formula & space group & case & theory & remark & result \\
\hline
ZnO:Li,In (16.7 and 16.7 cat%, respectively), layered hexagonal structure with the layers fixed flat & - & stress-free, one quasi-random Zn32Li8In8O48 cell & LDA & not checked against measurements & energy relative to the wurtzite phase 54.9 meV per formula unit \\
short-circuited Mo(110)/ZrO$_2$(001)/Mo(110) capacitor with a polar Pca2_1 film & - & 8 cation planes thick, bcc Mo strained to fit the film, abrupt single-domain model, polarization counted from cubic fluorite, with 1/2 F added for each outermost cation at its top interface, polarized away from the top interface & TASK on r2SCAN+rVV10 geometries & not checked against measurements & out-of-plane electric field in the film (negative if it opposes the polarization) -0.2 MV/cm \\
zincblende indium monophosphide & F-43m, cubic & Ba on the In site, charge -1, no free-carrier scattering & r2SCAN + T-matrix and Boltzmann transport & this method missed its lab check on dopants that give free carriers; the defect's scattering is probably a little low; rough, as an atom is too loosely held to be harmonic; its structure depends on the supercell's size & lattice thermal conductivity at 300 K (1e17 defects/cm³) 63.6 W/(m K); lattice thermal conductivity at 300 K (1e18 defects/cm³) 59.8 W/(m K); lattice thermal conductivity at 300 K (1e19 defects/cm³) 42.5 W/(m K); lattice thermal conductivity at 300 K (1e20 defects/cm³) 18.1 W/(m K); lattice thermal conductivity at 300 K (1e21 defects/cm³) 5.72 W/(m K) \\
the reaction Mo(N(CH3)2)4* → Mo(N(CH3)2)3* + N(CH3)2* on Mo(321) precovered with 7.2 C per nm² & - & 1.67 nm² cell & RPBE//rev-vdW-DF2 & the surface itself rearranges; an adsorbed state may be short-lived; the top lies below the separated reactants or products & activation barrier from the adsorbed reactant -0.08 eV \\
In-Ga-Zn oxide (amorphous, 2:1:2 metal atomic ratio) & - & In atom (neighbours O at 2.09, 2.18, 2.20, 2.22 and 2.33 Å; H at 1.81 Å; nearest metal Zn at 2.89 Å; 1.81 Å from the defect) at an O vacancy holding one H (charge +1; as H on metal; the missing O was bonded to 2 In and 1 Ga; nearest metals In at 2.0 Å, Ga at 2.0 Å, In at 2.1 Å, Ga at 3.2 Å and Zn at 3.6 Å) & r2SCAN & not checked against measurements; a learned potential made the glass; includes a lasting rearrangement of the glass; without the cell's charged background, about 0.2 eV higher per unit of positive charge; with the core hole its sign may differ & initial-state In 1s binding-energy shift (relative to its element's mean in the defect-free film) -0.03 eV; initial-state In 1s binding-energy shift (relative to the same atom without the defect) 0.33 eV \\
H-occupied O vacancy in amorphous In-Al oxide with In:Al = 2:1 & - & - & r2SCAN & a learned potential made the glass; not checked against measurements & standard deviation over sites of the reaction energy per H of filling the vacancy from H2 gas (charge 0 when empty and +1 when filled, Fermi level at the conduction band minimum) 0.20 eV; standard deviation over sites of the reaction energy per H of filling the vacancy from H2 gas (charge +2 when empty and +1 when filled, Fermi level at the conduction band minimum) 0.48 eV \\
the reaction Al(N(CH3)2)(acac)* → Al(acac)* + N(CH3)2* on Al-terminated NiAl(100) & - & acac: acetylacetonate & r2SCAN+rVV10//rev-vdW-DF2 & this method puts whole depositions too far uphill & reaction energy (each species adsorbed separately) 0.36 eV \\
baddeleyite (zirconium(IV) oxide) & - & Nb on the Zr site adjacent to Y on the Zr site, charge +1, spin 1/2, about C1 symmetry & r2SCAN on HSE06 geometries & - & net spin on all the Nb atoms 0.00 electrons; net spin on all the O atoms 1.05 electrons; net spin on all the Y atoms -0.01 electrons; net spin on all the Zr atoms -0.05 electrons \\
In-Ga-Zn oxide (amorphous, 3:2:1 metal atomic ratio) & - & O atom (bonded to 1 In, 1 Ga and 1 Zn; 2.54 Å from the defect) at an O vacancy holding two H (charge 0; as two H on metals; the missing O was bonded to 2 In, 1 Ga and 1 Zn; nearest metals Zn at 1.7 Å, Ga at 2.0 Å, In at 2.8 Å, In at 2.8 Å and In at 3.2 Å) & r2SCAN & such values missed their lab check; a learned potential made the glass; includes a lasting rearrangement of the glass & quadrupole coupling C_Q of ¹⁷O 3.51 MHz; field-gradient asymmetry η 0.42 \\
amorphous In-Ga-Zn oxide (In:Ga:Zn = 1:4:1) & - & O atom (bonded to 2 Ga and 1 Zn; to 2 Ga and 2 Zn without the defect; 2.92 Å from the defect) at an O vacancy (charge 0; the missing O was bonded to 1 Ga and 2 Zn; nearest metals Zn at 1.5 Å, Ga at 1.7 Å, Zn at 1.9 Å, Ga at 3.2 Å and In at 3.6 Å) & r2SCAN & such values missed their lab check; a learned potential made the glass; includes a lasting rearrangement of the glass & quadrupole coupling C_Q of ¹⁷O 4.94 MHz; field-gradient asymmetry η 0.07 \\
Sc-Al compound ScAl & Pm-3m, cubic & vacancy-mediated migration of La, on Sc's site, paired with a vacancy of Sc & RPBE on r2SCAN geometries & not checked against measurements; the whole cell distorts, so it may depend on the cell's size; an upper bound; activation energies built on it missed their lab check & migration barrier (in all three dimensions) 1.61 eV; top of the highest hop in which the guest moves (above the lowest guest-vacancy pair) 1.14 eV \\
W (wolfram) & Im-3m, cubic & Ta on W's site at the 1/2⟨111⟩ 71° mixed dislocation, Burgers vector 1/2⟨111⟩, line along ⟨111⟩, glide plane (110), one defect per 8.2 Å of line & PBEsol & - & distance from Ta to its nearest atom (in the bulk) 2.75 Å; Löwdin charge of Ta (in the bulk) 0.07 e \\
4H-carborundum & - & Si on the C site adjacent to Si on the C site, 4H polytype, charge +1, Cs symmetry, local vibrational mode: the 3rd highest of 3, in a phonon gap & r2SCAN & - & share of the mode's kinetic energy (on a Si 2.16 Å from the defect's Si, the lower in share of 2 such) 0.06 \\
HF-mediated oxidation of the Ge-H linkage of cluster Ge(SiH$_3$)$_3$-H (SiGe model) by peracetic acid in H2O & - & 3 further explicit waters, etchant at 1 mol/L, its parts already together, one-step oxidation & PBE0-D3(BJ)/SMD//B3LYP-D4 & this method missed its lab check & Gibbs energy of the reactant complex relative to the separated reactants (25 °C) 21.5 kJ/mol; Gibbs energy of the transition state relative to the separated reactants (Ge-O forms, H-O forms, Ge-H breaks and O-O breaks, 25 °C) 97.6 kJ/mol; Gibbs energy of the product complex relative to the separated reactants (25 °C) -336.0 kJ/mol \\
hydroxyl-covered (0001) face of alpha-Al$_2$O$_3$ with 15.3 bridged OH groups/nm² & - & band of the O-H stretch of weakly hydrogen-bonded OH bonded to two Al (the higher in wavenumber of 2 such; one mode per cell) at the reacting site before the step O-SiMe3* + AlMe3 → O-AlMe2* + SiMe4 (earlier: SiMe3(NMe2) binds at O-H and loses NMe2 as HNMe2), 1.4 nm² cell & r2SCAN+rVV10 & not checked against measurements & infrared intensity (per cell, field normal to the surface) 57 km/mol \\
N vacancy close to the GaN(1-100)/SiO$_2$ interface & - & 4.4 Å into the GaN from interface 1, at a site bonded to 4 Ga & HSE06 & one site in one model; this method missed its lab check & vertical level above valence band of GaN (charge +1 to 0) 3.64 eV; relaxation energy after the vertical transition (charge +1 to 0) 0.70 eV; vertical level above valence band of GaN (charge 0 to +1) 2.12 eV; relaxation energy after the vertical transition (charge 0 to +1) 0.82 eV; mass-weighted displacement ΔQ between the charge states (+1/0) 3.5 amu^½ Å \\